Q: What does r2SCAN+rVV10 with HSE06 band edges give for monoclinic LuTaO4(010) on orthorhombic SiSe2(110)?
A: The VBM of LuTaO4 relative to SiSe2 is -2.22 eV and the CBM of LuTaO4 relative to SiSe2 is 0.83 eV.

Task: estimate the r2SCAN+rVV10 with HSE06 band edges result for Pm-3m Na3OCl(100) on Ia-3 AgSbF6(100).
Answer: VBM of Na3OCl relative to AgSbF6 2.47 eV and CBM of Na3OCl relative to AgSbF6 2.80 eV

Task: estimate the r2SCAN+rVV10 with HSE06 band edges result for rock-salt LiI(110) on zircon-type ZrSiO4(100).
Answer: VBM of LiI relative to ZrSiO4 2.62 eV and CBM of LiI relative to ZrSiO4 1.09 eV

Q: What does r2SCAN+rVV10 with HSE06 band edges give for cubic GaP(110) on zinc-blende BeTe(110)?
A: The VBM of GaP relative to BeTe is -0.26 eV.

Q: What does r2SCAN+rVV10 with HSE06 band edges give for cubic CsHgF3(100) on cubic In2O3(100)?
A: The VBM of CsHgF3 relative to In2O3 is 0.29 eV and the CBM of CsHgF3 relative to In2O3 is 0.02 eV.

Q: What does r2SCAN+rVV10 with HSE06 band edges give for c-BN(100) on tetragonal Pb2ZrTiO6(110) [perovskite (100)]?
A: The VBM of BN relative to Pb2ZrTiO6 is 0.89 eV.

Q: What does r2SCAN+rVV10 with HSE06 band edges give for cubic HfPdSn(100) on rhombohedral Ca2AsI(10-14)?
A: The VBM of HfPdSn relative to Ca2AsI is 1.35 eV and the CBM of HfPdSn relative to Ca2AsI is -0.17 eV.

Q: What does r2SCAN+rVV10 with HSE06 band edges give for F-43m BN(100) on I41/a CaWO4(001)?
A: The VBM of BN relative to CaWO4 is 1.20 eV and the CBM of BN relative to CaWO4 is 1.41 eV.

Task: estimate the r2SCAN+rVV10 with dielectric-dependent hybrid r2SCAN band edges result for cubic InSb(110) on tetragonal HgCdTe2(100) [zincblende (110)], coincidence cell 2 (remark: not checked against measurements).
Answer: VBM of InSb relative to HgCdTe2 0.51 eV and CBM of InSb relative to HgCdTe2 0.08 eV

Q: What does r2SCAN+rVV10 with dielectric-dependent hybrid r2SCAN band edges give for tetragonal CdZnTe2(100) [zincblende (110)] on cubic InAs(110) (remark: not checked against measurements)?
A: The VBM of CdZnTe2 relative to InAs is -0.21 eV and the CBM of CdZnTe2 relative to InAs is 1.30 eV.

Q: What does r2SCAN+rVV10 with HSE06 band edges give for pyrochlore Ca2Ta2O7(110) on cubic LuNiSb(110)?
A: The VBM of Ca2Ta2O7 relative to LuNiSb is -2.63 eV and the CBM of Ca2Ta2O7 relative to LuNiSb is 0.74 eV.

Task: estimate the HSE result for tetragonal CuAlSe2(110) on tetragonal AlInP2(100) [zincblende (110)] (remark: not checked against measurements).
Answer: VBM of CuAlSe2 relative to AlInP2 -0.08 eV and CBM of CuAlSe2 relative to AlInP2 0.04 eV

Q: What does r2SCAN+rVV10 with HSE06 band edges give for cubic Lu2O3(110) on cubic Bi4Si3O12(110)?
A: The VBM of Lu2O3 relative to Bi4Si3O12 is 0.22 eV.

Q: What does r2SCAN+rVV10 with HSE06 band edges give for triclinic In4Sn3O12(001) on tetragonal CdAs2(100)?
A: The VBM of In4Sn3O12 relative to CdAs2 is -2.89 eV and the CBM of In4Sn3O12 relative to CdAs2 is -1.02 eV.

Q: What does r2SCAN+rVV10 with HSE06 band edges give for orthorhombic LaAsTe(001) on tetragonal AlGaAs2(001) [zincblende (100)]?
A: The VBM of LaAsTe relative to AlGaAs2 is 0.62 eV and the CBM of LaAsTe relative to AlGaAs2 is -0.68 eV.

Task: estimate the r2SCAN+rVV10 with HSE06 band edges result for cubic AlAs(100) on chalcopyrite MgGeP2(001), coincidence cell 2 (remark: not checked against measurements).
Answer: VBM of AlAs relative to MgGeP2 0.12 eV and CBM of AlAs relative to MgGeP2 0.02 eV

Task: estimate the r2SCAN+rVV10 with HSE06 band edges result for tetragonal CuGaTe2(103) on tetragonal AgGaSe2(103) (remark: not checked against measurements).
Answer: VBM of CuGaTe2 relative to AgGaSe2 0.76 eV and CBM of CuGaTe2 relative to AgGaSe2 0.58 eV

Q: What does r2SCAN+rVV10 with HSE06 band edges give for triclinic In4Sn3O12(01-1) on trigonal HfS2(0001)?
A: The VBM of In4Sn3O12 relative to HfS2 is -1.38 eV and the CBM of In4Sn3O12 relative to HfS2 is -0.44 eV.

Task: estimate the r2SCAN+rVV10 with HSE06 band edges result for cubic CaSe(100) on cation-ordered rock-salt Li3NbO4(100).
Answer: VBM of CaSe relative to Li3NbO4 2.97 eV and CBM of CaSe relative to Li3NbO4 0.33 eV

Task: estimate the r2SCAN+rVV10 with HSE06 band edges result for wurtz-stannite Cu2MgSiS4(110) on cubic KHgF3(100).
Answer: VBM of Cu2MgSiS4 relative to KHgF3 1.18 eV and CBM of Cu2MgSiS4 relative to KHgF3 2.12 eV

Task: estimate the r2SCAN+rVV10 result for P-4m2 InGaAs2(100) [zincblende (110)] on F-43m ZnTe(110) (remark: not checked against measurements).
Answer: VBM of InGaAs2 relative to ZnTe 0.07 eV and CBM of InGaAs2 relative to ZnTe -1.27 eV

Q: What does r2SCAN+rVV10 with HSE06 band edges give for rhombohedral RhF3(10-14) on X1-La2SiO5(10-1)?
A: The VBM of RhF3 relative to La2SiO5 is 0.33 eV and the CBM of RhF3 relative to La2SiO5 is -2.71 eV.

Task: estimate the r2SCAN+rVV10 with HSE06 band edges result for tetragonal Ca4As2O(001) on cubic HfPdSn(100).
Answer: VBM of Ca4As2O relative to HfPdSn -1.39 eV and CBM of Ca4As2O relative to HfPdSn -0.11 eV

Task: estimate the r2SCAN+rVV10 with HSE06 band edges result for cubic ZnSe(110) on cubic ScAuSn(110).
Answer: VBM of ZnSe relative to ScAuSn -1.81 eV and CBM of ZnSe relative to ScAuSn 0.37 eV

Q: What does r2SCAN+rVV10 with HSE06 band edges give for monoclinic Y2S3(10-1) on cubic KMgF3(100)?
A: The VBM of Y2S3 relative to KMgF3 is 4.74 eV and the CBM of Y2S3 relative to KMgF3 is -2.72 eV.

Q: What does r2SCAN+rVV10 with HSE06 band edges give for F-43m CdS(100) on I41/amd Mg2NF(001)?
A: The VBM of CdS relative to Mg2NF is -0.57 eV and the CBM of CdS relative to Mg2NF is -2.13 eV.

Q: What does r2SCAN+rVV10 with HSE06 band edges give for R3c BiFeO3(11-20) on Fd-3m Mg2GeO4(110)?
A: The VBM of BiFeO3 relative to Mg2GeO4 is 1.25 eV and the CBM of BiFeO3 relative to Mg2GeO4 is -0.62 eV.

Q: What does r2SCAN+rVV10 with HSE06 band edges give for monoclinic Li3TaO4(001) on monoclinic SrGa4O7(100)?
A: The VBM of Li3TaO4 relative to SrGa4O7 is -0.54 eV and the CBM of Li3TaO4 relative to SrGa4O7 is 1.24 eV.

Q: What does r2SCAN+rVV10 with dielectric-dependent hybrid r2SCAN band edges give for F-43m GaAs(110) on F-43m SiGe(110), fit 2 (remark: this method missed its lab check)?
A: The VBM of GaAs relative to SiGe is -0.37 eV and the CBM of GaAs relative to SiGe is -0.04 eV.

Q: What does HSE give for cubic InP(110) on tetragonal InGaAs2(100) [zincblende (110)], coincidence cell 3 (remark: this method missed its lab check)?
A: The VBM of InP relative to InGaAs2 is -0.49 eV and the CBM of InP relative to InGaAs2 is 0.31 eV.

Task: estimate the HSE result for cubic AlP(110) on tetragonal CuAlS2(110), coincidence cell 2 (remark: not checked against measurements).
Answer: VBM of AlP relative to CuAlS2 0.26 eV and CBM of AlP relative to CuAlS2 -0.61 eV

Task: estimate the r2SCAN+rVV10 with HSE06 band edges result for rock-salt CdO(100) on fergusonite PrNbO4(110) (remark: 4f levels left out).
Answer: VBM of CdO relative to PrNbO4 0.76 eV and CBM of CdO relative to PrNbO4 -3.60 eV